First-principles data

formula; functional; remark; rate per path of hopping along the step's foot (25 °C) [s⁻¹]; rate per path of hopping along the step's foot (100 °C) [s⁻¹]; rate per path of hopping along the step's foot (250 °C) [s⁻¹]; rate per path of hopping along the step's foot (400 °C) [s⁻¹]
single Zr atom adsorbed at a close-packed step of Ag(100); transition-state theory on PBEsol with r2SCAN+rVV10's prefactor; "the same calculation in r2SCAN+rVV10 missed its lab check on barriers; the adatom is metastable, as it's lower once it enters or rearranges the surface; functionals disagree on its spin"; 59000; 2e+06; 1.1e+08; 1e+09
a single Ni adatom at a B step (with a triangular microfacet) of Ir(111); transition-state theory on PBEsol with r2SCAN+rVV10's prefactor; the same calculation in r2SCAN+rVV10 missed its lab check on barriers; 26; 3800; 1.1e+06; 2.6e+07